Crystal & Symmetry & Method & Remark & Mixing energy relative to UAs and LaAs in the Fm-3m structure [meV per atom] \\
\hline
cubic LaU$_3$As$_4$ & #221 & r2SCAN+SOC & doubtful: it includes the strain energy of another functional's geometry & 8.958 \\